First-principles data

[GLLB-SC] B4 magnesia: hole effective mass mh* harmonically averaged over directions = 1.003 m_e
[WC] Ge2 N2 O1 (space group Cc, #9), uniaxial strain ε = +1% along [010]: hole effective mass mh* harmonically averaged over directions = 1.944 m_e